compound & symmetry & system & functional & remark & result \\
\hline
alpha-quartz silicon(IV) oxide & No. 154 & Cu$_{Si}$, charge +1, spin 2, about C2 symmetry, nucleus: O with 1 Si at 1.69 Å and 1 Cu at 1.98 Å, 1.98 Å from the atom with the most spin, mean of 2 alike & DD-PBE0 on HSE06 geometries & a lower, rearranged state exists & ¹⁷O isotropic hyperfine coupling constant -20.7 MHz; anisotropic ¹⁷O hyperfine coupling constant b (A∥ = a + 2b) -33.4 MHz; oxygen-17 quadrupole coupling constant (QCC) -15.0 MHz; integrated spin magnetization in the atom's Voronoi volume 0.951 electrons \\
baddeleyite-type hafnium(IV) oxide & - & Cr$_{Hf}$, charge +1, spin 1/2, about C1 symmetry, nucleus: O with 1 Cr at 1.83 Å and 2 Hf at 2.10 to 2.12 Å, 1.83 Å from the atom with the most spin & HSE06 hybrid DFT & - & ¹⁷O isotropic hyperfine coupling constant 4.60 MHz; anisotropic ¹⁷O hyperfine coupling constant b (A∥ = a + 2b) -6.34 MHz; oxygen-17 quadrupole coupling constant (QCC) -4.15 MHz; η$_{EFG}$ 0.09; integrated spin magnetization in the atom's Voronoi volume -0.022 electrons; s-orbital spin population in the atom's PAW sphere -0.001 electrons \\
hexagonal La2O3 & P-3m1 & vacancy of La next to a vacancy of O, charge -2, spin 1/2, on the O site with 4 La at a mean 2.39 Å, about Cs symmetry, nucleus: O with 4 La at 2.34 to 2.42 Å, 2.34 Å from the atom with the most spin, mean of 2 alike & PBEsol on HSE06 geometries & - & ¹⁷O isotropic hyperfine coupling constant -2.46 MHz; anisotropic ¹⁷O hyperfine coupling constant b (A∥ = a + 2b) -1.02 MHz; oxygen-17 quadrupole coupling constant (QCC) -0.51 MHz; integrated spin magnetization in the atom's Voronoi volume 0.052 electrons \\
disilicon dinitride oxide & No. 36 & O$_{N}$, charge -2, spin 1/2, about C1 symmetry, nucleus: O with 3 Si at 1.75 to 1.88 Å, part of the defect, 1.78 Å from the atom with the most spin & HSE06 hybrid DFT & this charge is never the stable one & ¹⁷O isotropic hyperfine coupling constant -4.58 MHz; anisotropic ¹⁷O hyperfine coupling constant b (A∥ = a + 2b) -9.71 MHz; oxygen-17 quadrupole coupling constant (QCC) -2.14 MHz; η$_{EFG}$ 0.77; integrated spin magnetization in the atom's Voronoi volume 0.059 electrons; s-orbital spin population in the atom's PAW sphere 0.001 electrons \\
rutile TiO2 & P42/mnm & Cu on Ti's site, charge 0, spin 3/2, about C1 symmetry, nucleus: O with 2 Ti at 1.87 to 1.98 Å and 1 Cu at 1.97 Å, 1.97 Å from the atom with the most spin, mean of 2 alike & DD-PBE0 on HSE06 geometries & a lower, rearranged state exists & ¹⁷O isotropic hyperfine coupling constant -21.8 MHz; anisotropic ¹⁷O hyperfine coupling constant b (A∥ = a + 2b) -6.71 MHz; oxygen-17 quadrupole coupling constant (QCC) -4.19 MHz; integrated spin magnetization in the atom's Voronoi volume 0.135 electrons \\
alpha-Al2O3 & R-3c & Zn on Al's site, charge 0, spin 1/2, about C1 symmetry, nucleus: O with 3 Al at 1.85 to 1.96 Å and 1 Zn at 1.92 Å, 3.94 Å from the atom with the most spin & HSE06 hybrid DFT & - & ¹⁷O isotropic hyperfine coupling constant -26.7 MHz; anisotropic ¹⁷O hyperfine coupling constant b (A∥ = a + 2b) -29.3 MHz; oxygen-17 quadrupole coupling constant (QCC) -4.23 MHz; η$_{EFG}$ 0.70; integrated spin magnetization in the atom's Voronoi volume 0.172 electrons; s-orbital spin population in the atom's PAW sphere 0.005 electrons \\
bixbyite diindium trioxide & No. 206 & Ni$_{In}$, charge 0, spin 1/2, on the In site with 6 O at a mean 2.18 Å, about Ci symmetry, nucleus: O with 1 Ni at 1.96 Å and 3 In at 2.20 to 2.27 Å, 1.96 Å from the atom with the most spin, mean of 2 alike & HSE06 hybrid DFT & - & ¹⁷O isotropic hyperfine coupling constant -8.60 MHz; anisotropic ¹⁷O hyperfine coupling constant b (A∥ = a + 2b) 5.38 MHz; oxygen-17 quadrupole coupling constant (QCC) -4.66 MHz; η$_{EFG}$ 0.38; integrated spin magnetization in the atom's Voronoi volume -0.042 electrons; PAW-sphere p spin population of the atom -0.037 electrons \\
indium gallium zinc oxide & No. 10 & Va$_{Zn}$, Ga and Zn ordered in rows, charge -1, spin 1/2, about Cs symmetry, nucleus: O with 3 In at 2.20 to 2.21 Å, with the most spin & r²SCAN on HSE06 geometries & this charge is never the stable one; in a test radical the isotropic part was over 25% off the all-electron value & ¹⁷O isotropic hyperfine coupling constant -80.1 MHz; anisotropic ¹⁷O hyperfine coupling constant b (A∥ = a + 2b) -97.1 MHz \\
alpha-quartz germanium(IV) oxide & No. 152 & N$_{O}$, charge +1, spin 1, about C1 symmetry, nucleus: O with 2 Ge at 1.72 to 1.76 Å, 2.85 Å from the atom with the most spin & r²SCAN on HSE06 geometries & a lower, rearranged state exists; in a test radical the isotropic part was over 25% off the all-electron value & ¹⁷O isotropic hyperfine coupling constant -2.08 MHz; anisotropic ¹⁷O hyperfine coupling constant b (A∥ = a + 2b) -2.27 MHz \\
antiferrodistortive strontium titanium trioxide & - & Va$_{Sr}$, charge -1, spin 1/2, about C1 symmetry, nucleus: O with 2 Ti at 1.88 to 2.07 Å and 2 Sr at 2.65 to 2.71 Å, 2.74 Å from the atom with the most spin, mean of 2 alike & PBEsol on HSE06 geometries & this charge is never the stable one; some of the distortion may be the host's own & ¹⁷O isotropic hyperfine coupling constant -1.99 MHz; anisotropic ¹⁷O hyperfine coupling constant b (A∥ = a + 2b) -5.80 MHz; integrated spin magnetization in the atom's Voronoi volume 0.037 electrons \\
wurtzite zinc monoxide & - & nearest-neighbor N$_{O}$–H$_{i}$ pair, charge +1, spin 1/2, about Cs symmetry, nucleus: O with 4 Zn at 1.96 to 1.98 Å, 3.22 Å from the atom with the most spin, mean of 2 alike & PBEsol on HSE06 geometries & - & ¹⁷O isotropic hyperfine coupling constant -3.12 MHz; anisotropic ¹⁷O hyperfine coupling constant b (A∥ = a + 2b) -6.13 MHz; oxygen-17 quadrupole coupling constant (QCC) -0.64 MHz; integrated spin magnetization in the atom's Voronoi volume 0.036 electrons \\
ordered Hf$_{0.5}$Zr$_{0.5}$O$_2$ & No. 7 & Ti$_{Hf}$, polar orthorhombic phase, Hf and Zr in alternate (001) planes, charge -1, spin 1/2, about C1 symmetry, nucleus: O with 2 Zr at 2.11 to 2.22 Å, 1 Ti at 2.14 Å and 1 Hf at 2.23 Å, 2.14 Å from the atom with the most spin & HSE06 hybrid DFT & - & ¹⁷O isotropic hyperfine coupling constant 2.45 MHz; anisotropic ¹⁷O hyperfine coupling constant b (A∥ = a + 2b) -1.17 MHz; oxygen-17 quadrupole coupling constant (QCC) -1.53 MHz; η$_{EFG}$ 0.17; integrated spin magnetization in the atom's Voronoi volume 0.006 electrons; PAW-sphere p spin population of the atom -0.003 electrons \\
baddeleyite (zirconium(IV) oxide) & - & Cu$_{Zr}$, charge +1, spin 1, about C1 symmetry, nucleus: O with 3 Zr at 2.04 to 2.19 Å, 2.85 Å from the atom with the most spin & DD-PBE0 on HSE06 geometries & a lower, rearranged state exists & ¹⁷O isotropic hyperfine coupling constant -2.20 MHz; anisotropic ¹⁷O hyperfine coupling constant b (A∥ = a + 2b) -2.47 MHz; oxygen-17 quadrupole coupling constant (QCC) 1.51 MHz; integrated spin magnetization in the atom's Voronoi volume 0.027 electrons \\